Calculated properties

| Compound | System | Functional | Remark | Saddle-point energy with respect to the gaseous reactant [eV] | Coverage-induced shift of the transition-state energy from its clean-surface value, both relative to the gas phase [eV] |
|---|---|---|---|---|---|
| reaction Mo(CH2CHCH2)Cp(CO)2* → Mo(CH2CHCH)Cp(CO)2* + H* on Mo(110) precovered with 11.4 O per nm² | supercell area of 1.75 nm² | optB88-vdW//rev-vdW-DF2 | the same calculation in rev-vdW-DF2 missed its lab check on clean surfaces' barriers; the layer has a lower arrangement that the search missed; the layer rearranges into a higher form than its reference, and a lower one may exist | -1.01 | 3.10 |